First-principles data

Al diffusion along the Mo Σ13(510)[001] symmetric tilt GB (bcc) was studied in RPBE (remark: the same calculation in r2SCAN missed its lab check), where its energy barrier for migration along [15̄0] of the pair formed by Al on a Mo site and a Mo vacancy equals 2.95 eV and its Em of the Al interstitial/interstitialcy along [001] equals 1.68 eV.